an antiparallel bilayer of CdI2-type ZnBr2 on ZrSe2 sliding from AbC AcB to AbC BaC stacking (sites lettered from the bottom, anions in capitals, strained to a common lattice) was studied in r2SCAN+rVV10 (remark: not checked against measurements), where its lattice constant equals 3.764 Å, its biaxial strain of the ZrSe2 layer equals -0.73 %, its biaxial strain of the CdI2-type ZnBr2 layer equals 1.07 %, its change in the electrostatic potential step (vacuum above minus below) equals -60.2 mV, its switchable 2D polarization (half the magnitude of the change in the vertical dipole per area) equals 0.266 pC/m and its interlayer binding energy (in AbC AcB stacking) equals 14.63 meV/Å².